Computed values

[r2SCAN] amorphous In-Ga-Zn oxide (In:Ga:Zn = 1:2:1), Zn atom (bonded to 4 O; 2.95 Å from the defect) at an O vacancy holding one H (charge +1; as H on metal; the missing O was bonded to 1 In and 2 Ga; nearest metals Ga at 1.8 Å, In at 2.3 Å, Zn at 2.8 Å, Zn at 2.8 Å and Zn at 3.1 Å) (remark: not checked against measurements; a learned potential made the glass; without the cell's charged background, about 0.2 eV higher per unit of positive charge; with the core hole its sign may differ): initial-state Zn 1s binding-energy shift (relative to its element's mean in the defect-free film) = 0.13 eV, initial-state Zn 1s binding-energy shift (relative to the same atom without the defect) = -0.09 eV
[r2SCAN] amorphous GaZnO_x (Ga/Zn = 1/5), Zn atom (bonded to 4 O; 3.83 Å from the defect) at interstitial H (charge +1; as a hydroxyl; nearest metals Zn at 2.5 Å, Zn at 2.5 Å, Ga at 2.7 Å, Zn at 2.9 Å and Zn at 3.3 Å) (remark: not checked against measurements; a learned potential made the glass; without the cell's charged background, about 0.2 eV higher per unit of positive charge; with the core hole its sign may differ): initial-state Zn 1s binding-energy shift (relative to its element's mean in the defect-free film) = 0.48 eV, initial-state Zn 1s binding-energy shift (relative to the same atom without the defect) = 0.00 eV
[r2SCAN] amorphous In-Zn oxide (In:Zn = 1:5), Zn atom (bonded to 4 O; 2.44 Å from the defect) at interstitial H (charge -1; as a hydroxyl; nearest metals Zn at 2.4 Å, Zn at 2.4 Å, In at 2.6 Å, Zn at 2.7 Å and In at 2.9 Å) (remark: not checked against measurements; a learned potential made the glass; it may ionize in a larger cell; metals trap two of the electrons, and in HSE06 such forms are almost never as stable as charge +1; without the cell's charged background, about 0.2 eV higher per unit of positive charge; with the core hole its sign may differ): initial-state Zn 1s binding-energy shift (relative to its element's mean in the defect-free film) = -0.17 eV, initial-state Zn 1s binding-energy shift (relative to the same atom without the defect) = 0.12 eV
[r2SCAN] amorphous mixed oxide of indium, gallium and zinc in the atomic proportions 1:3:6, Zn atom (bonded to 4 O; 3.90 Å from the defect) at an O vacancy with one H 2.3 Å away (charge -1; as H on metal; the missing O was bonded to 1 Ga and 3 Zn; the metals nearest to the vacant site are Ga at 1.5 Å, Zn at 1.7 Å, Zn at 1.7 Å, Zn at 2.6 Å and In at 3.4 Å) (remark: not checked against measurements; a learned potential made the glass; metals trap two of the electrons, and in HSE06 such forms are almost never as stable as charge +1; without the cell's charged background, about 0.2 eV higher per unit of positive charge; with the core hole its sign may differ): initial-state Zn 1s binding-energy shift (relative to its element's mean in the defect-free film) = 0.01 eV, initial-state Zn 1s binding-energy shift (relative to the same atom without the defect) = 0.00 eV
[r2SCAN] amorphous InZnO_x (In/Zn = 1/3), Zn atom (bonded to 4 O; 3.95 Å from the defect) at an O vacancy holding one H (charge +1; as H on metal; the missing O was bonded to 3 In and 1 Zn; nearest metals In at 2.0 Å, In at 2.3 Å, Zn at 2.6 Å, In at 2.7 Å and In at 3.6 Å) (remark: not checked against measurements; a learned potential made the glass; without the cell's charged background, about 0.2 eV higher per unit of positive charge; with the core hole its sign may differ): initial-state Zn 1s binding-energy shift (relative to its element's mean in the defect-free film) = 0.17 eV, initial-state Zn 1s binding-energy shift (relative to the same atom without the defect) = 0.30 eV
[r2SCAN] amorphous GaZnO_x (Ga/Zn = 1/1), Zn atom (bonded to 4 O; 3.65 Å from the defect) at interstitial H (charge -1; as H on metal; nearest metals Zn at 1.6 Å, Zn at 1.8 Å, Ga at 2.9 Å, Zn at 3.2 Å and Zn at 3.3 Å) (remark: not checked against measurements; a learned potential made the glass; usually not the lowest form at this charge; without the cell's charged background, about 0.2 eV higher per unit of positive charge; with the core hole its sign may differ): initial-state Zn 1s binding-energy shift (relative to its element's mean in the defect-free film) = -0.12 eV, initial-state Zn 1s binding-energy shift (relative to the same atom without the defect) = 0.08 eV